Computed values

According to DFT (r2SCAN), Sn2Nb2O7 (C2/m, No. 12) has a mean atomic volume of 14.3 Å³/atom. At the r2SCAN+DMFT at 600 K with a fixed double counting, paramagnetic, from the conductivity under 0.5 eV level, YCoSn (Pnma, No. 62) shows a plasma energy from the DMFT conductivity integrated up to 0.5 eV of 3.15 eV.